crystal & symmetry & case & functional & work function [eV] \\
\hline
Y$_{3}$C (yttrium carbide) & R-3m & (11-20)-oriented surface, d$_{slab}$ = 5.3 Å & r2SCAN+SOC & 2.97 \\